DFT-r2SCAN gives AcInSe2 (P21/m) a static dielectric constant κ of 26.6. r²SCAN+rVV10+SOC gives SnReS4 (Cm) a volume per atom of 20.4 Å³ per atom.